| crystal | space group | system | method | E_vac − E_F [eV] |
|---|---|---|---|---|
| HfZr4Zn | P4/mmm | (101) surface, 12.2 Å film | SOGGA | 3.4 |